Calculated properties

K₂Pt(IO₃)₆ (space group R3̄, #148) by DFT (r2SCAN) => electrons per atom (filled shells, O 2p) 4.9, band centre from the valence band top (filled shells, O 2p) -2.62 eV
NiRh₄CuAl₂ (space group P4/mmm, #123) by DFT (r2SCAN) => permittivity at 633 nm (ε1) -2.1, permittivity at 633 nm (ε2) 27
Co₂WGa (space group P4/mmm, #123) by DFT (r2SCAN) => nearest neighbours (Co–Ga) 2.49 Å, nearest neighbours (Co–W) 2.62 Å
Ca₂Pt₄InSn₃ (space group P4̄m2, #115) by DFT (r2SCAN) => electrons per atom (filled shells, Pt 5d) 9.2, band centre from the Fermi level (filled shells, Pt 5d) -3.44 eV, electrons per atom (filled shells, In 5s) 1.2, band centre from the Fermi level (filled shells, In 5s) -5.96 eV, electrons per atom (filled shells, In 5p) 2.3, band centre from the Fermi level (filled shells, In 5p) -3.48 eV
Cu₆Zn (space group R3̄, #148) by DFT (r2SCAN) => energy of formation -0.04 eV per atom
MnRhIr6 (space group P4/mmm) by DFT (r2SCAN) => bulk modulus 313 GPa
IrSiTe (space group P2₁/c, #14) by DFT (r2SCAN) => mean electron mass 1.00 electron masses
Cs₃SbSeS₃ (space group R3c, #161) by r2SCAN+rVV10 => energy of formation -1.09 eV per atom